Simulation summary

## PuAgSn [P63/mmc]
r²SCAN results
free-carrier plasma frequency: 3.58 eV
root-mean-square Fermi velocity: 3.15 ×10⁵ m/s
figure of merit ρ<sub>0λ</sub>: 18.2 ×10⁻¹⁶ Ω m²
plasma frequency along the direction where it is lowest: 2.25 eV
Drude plasma energy (maximum over directions): 5.32 eV
resistivity × MFP along the best axis: 9.41 ×10⁻¹⁶ Ω m²

## Sc<sub>8</sub>C<sub>3</sub>OS<sub>3</sub> [R-3m]
r²SCAN results
free-carrier plasma frequency: 2.71 eV
root-mean-square Fermi velocity: 3.48 ×10⁵ m/s
figure of merit ρ<sub>0λ</sub>: 26.1 ×10⁻¹⁶ Ω m²
plasma frequency along the direction where it is lowest: 2.31 eV
Drude plasma energy (maximum over directions): 2.89 eV
resistivity × MFP along the best axis: 23.1 ×10⁻¹⁶ Ω m²

## Sc<sub>2</sub>TiCo<sub>5</sub>Si<sub>2</sub> [P4/mbm]
r²SCAN results
free-carrier plasma frequency: 2.67 eV
root-mean-square Fermi velocity: 4.26 ×10⁵ m/s
figure of merit ρ<sub>0λ</sub>: 31.7 ×10⁻¹⁶ Ω m²
plasma frequency along the direction where it is lowest: 2.03 eV
Drude plasma energy (maximum over directions): 3.63 eV
resistivity × MFP along the best axis: 18.4 ×10⁻¹⁶ Ω m²

## Fe<sub>3</sub>PdPt<sub>12</sub> [P4/mmm]
r²SCAN results
free-carrier plasma frequency: 4.71 eV
root-mean-square Fermi velocity: 4.33 ×10⁵ m/s
figure of merit ρ<sub>0λ</sub>: 10.9 ×10⁻¹⁶ Ω m²
plasma frequency along the direction where it is lowest: 3.89 eV
Drude plasma energy (maximum over directions): 5.07 eV
resistivity × MFP along the best axis: 9.56 ×10⁻¹⁶ Ω m²